We ran rev-vdW-DF2 on the conversion of Al(CH3CH(CH2)CH3)3* and RuCl2(CO)3* into Al(CH3CH(CH2)CH3)3Cl* and RuCl(CO)3* on aluminum/ruthenium-terminated RuAl(110) (remark: this method missed its lab check; close to its periodic image, so may depend on the cell's size; a much lower path may exist; only an estimate, as no saddle converged) and found that its activation barrier from reactants adsorbed at infinite separation is 3.36 eV. We ran optB88-vdW//rev-vdW-DF2 on the reaction Rh(MeCp)(chd)* + H* → Rh(chd)* + MeCpH* on Rh(111) precovered with 10.2 H per nm² (1.57 nm² cell, MeCpH: 1-methylcyclopentadiene, chd: 1,3-cyclohexadiene) (remark: the same calculation in rev-vdW-DF2 missed its lab check on clean surfaces' barriers; the path may rise further; the barrier may be too low, as DFT didn't follow the whole path; only an estimate, as no saddle converged) and found that its activation barrier from reactants adsorbed at infinite separation is 0.56 eV. We ran RPBE//rev-vdW-DF2 on the reaction of surface-bound NH3 with one oxygen adatom to yield NH2 and OH, both adsorbed, on the Si-terminated (210) face of HfSi (b axis shortest, a axis longest) and found that its activation barrier from reactants adsorbed at infinite separation is 1.45 eV. When the reaction Ti(CH3CH(CH3)O)4* + H* → Ti(CH3CH(CH3)O)3* + CH3CH(CH3)OH* on Si-terminated C54-TiSi2(111) is calculated with RPBE//rev-vdW-DF2 (remark: the saddle is only one stage's, and another may be higher; DFT didn't follow the whole path), the activation barrier from reactants adsorbed at infinite separation is 1.87 eV. When CHCHCC(O)CH2CH2CC* + O* → CCHCC(O)CH2CH2CC* + OH* on Ir(100) is calculated with rev-vdW-DF2 (remark: this method missed its lab check), the activation barrier from reactants adsorbed at infinite separation is 0.94 eV. We ran optB88-vdW//rev-vdW-DF2 on the reaction Ru(cymene)(chd)* + O* → Ru(chd)* + cyclo[C(CH(CH3)2)CHCHC(CH3)(O)CHCH]* on Ru(10-15) precovered with 5.9 O per nm² (1.69 nm² cell, chd: 1,3-cyclohexadiene, cymene: p-cymene) (remark: the same calculation in rev-vdW-DF2 missed its lab check on clean surfaces' barriers; the layer rearranges into a higher form than its reference, and a lower one may exist; an adsorbate's ring lies on the surface, and has nearly left its metal; an adsorbed state may be short-lived; it may split as it lands; the search may have missed a lower arrangement of the layer; an earlier saddle may be higher) and found that its activation barrier from reactants adsorbed at infinite separation is 1.94 eV. When the reaction MoCp2Cl2* + Zn* → MoCp2Cl* + ZnCl* on Mo(110) is calculated with rev-vdW-DF2 (remark: this method missed its lab check; the barrier may be far too high, as the path may not begin at the reactant's lowest pose; DFT didn't follow the whole path), the activation barrier from reactants adsorbed at infinite separation is 1.68 eV. When the reaction HfCpCl3* + H* → HfCl3* + CpH* on Hf/N-terminated HfN(100) is calculated with rev-vdW-DF2 (remark: this method missed its lab check; the saddle is only one stage's, and another may be higher; DFT didn't follow the whole path), the activation barrier from reactants adsorbed at infinite separation is 1.54 eV. When the reaction Mo(Cp)* + H* → Mo* + CpH* on Si-terminated Mo5Si3(110) is calculated with r2SCAN+rVV10//rev-vdW-DF2 (remark: the same calculation in rev-vdW-DF2 missed its lab check), the activation barrier from reactants adsorbed at infinite separation is 3.92 eV. We ran RPBE//rev-vdW-DF2 on the reaction Ti(NH2)Cp2* + H* → Ti(NH2)(Cp)* + CpH* on N/Ti-terminated TiN(100) (remark: the saddle is only one stage's, and another may be higher; the barrier may be far too high, as the path may not begin at the reactant's lowest pose; DFT didn't follow the whole path) and found that its activation barrier from reactants adsorbed at infinite separation is 1.13 eV. When the Al(C2H5)3Cl* + Cu* → Al(C2H5)2Cl* + Cu(C2H5)* step on Al/Cu-terminated θ-phase CuAl2(101) is calculated with optB88-vdW//rev-vdW-DF2 (remark: the same calculation in rev-vdW-DF2 missed its lab check; only an estimate, as no saddle converged), the activation barrier from reactants adsorbed at infinite separation is 0.31 eV. We ran r2SCAN+rVV10//rev-vdW-DF2 on the reaction SiBr* + H* → HBr* + Si* on Si-terminated ZrSi2(021) (axes c < a < b) (remark: the same calculation in rev-vdW-DF2 missed its lab check; only an estimate, as no saddle converged) and found that its activation barrier from reactants adsorbed at infinite separation is 1.90 eV. We ran optB88-vdW//rev-vdW-DF2 on the reaction AlH(CH3)2* + NiCl2* → AlH(CH3)2Cl* + NiCl* on Al-terminated Ni2Al3(10-11) (remark: the same calculation in rev-vdW-DF2 missed its lab check) and found that its activation barrier from reactants adsorbed at infinite separation is 0.35 eV. We ran RPBE//rev-vdW-DF2 on CH2C(O)O* + O* → CHC(O)O* + OH* on Pt(111) and found that its activation barrier from reactants adsorbed at infinite separation is 1.03 eV. When the reaction ZrBr4* + Al* → ZrBr3* + AlBr* on Al-terminated D023-ZrAl3(110) is calculated with rev-vdW-DF2 (remark: this method missed its lab check; the saddle is only one stage's, and another may be higher; the barrier may be too low, as DFT didn't follow the whole path; DFT didn't follow the whole path), the activation barrier from reactants adsorbed at infinite separation is 0.91 eV. We ran rev-vdW-DF2 on the surface reaction SiCH3* + H* → CH4* + Si* on the W(110) surface (remark: this method missed its lab check; only an estimate, as no saddle converged) and found that its activation barrier from reactants adsorbed at infinite separation is 1.56 eV. We ran optB88-vdW//rev-vdW-DF2 on the reaction Ni(CH3CH(CH2)CH3)(tmeda)Cl* + H* → Ni(tmeda)Cl* + CH3CH(CH3)CH3* on Al-terminated NiAl(100) (tmeda: tetramethylethylenediamine) (remark: the same calculation in rev-vdW-DF2 missed its lab check; a lower path, on which other bonds change too, may exist; the barrier may be far too high, as the path may not begin at the reactant's lowest pose; only an estimate, as no saddle converged) and found that its activation barrier from reactants adsorbed at infinite separation is 1.70 eV. When the reaction Si3H8* + I* → SiH3SiH2SiH2* + HI* on Si-terminated TaSi2(10-12) precovered with 6.5 I per nm² (1.53 nm² surface supercell) is calculated with RPBE//rev-vdW-DF2 (remark: the surface itself rearranges; an adsorbed state may be short-lived; it may split as it lands; the barrier may be too high, as the path starts above the reactants' lowest state; the layer rearranges into a higher form than its reference, and a lower one may exist; the search may have missed a lower arrangement of the layer; a lower path, on which other bonds change too, may exist), the activation barrier from reactants adsorbed at infinite separation is 3.02 eV.